DFT results

hydroxylated α-cristobalite SiO2(101) with 4.9 single silanols per nm², reaction O-SiHMe(OEt)* + O3 → O-SiMe(OEt)(OOOH)* (oxidant's insertion; following O-H* + SiHMe(OEt)2 → O-SiHMe(OEt)* + EtOH; the grafted Si is bonded to one O of the surface), in-plane supercell area 1.63 nm² by r2SCAN+rVV10 (remark: not checked against measurements) -> adsorption energy before reaction (negative if bound) -0.33 eV, E(product) − E(separated reactants) -3.88 eV, E_rxn at the most stable site found (product vs. separated reactants) -4.03 eV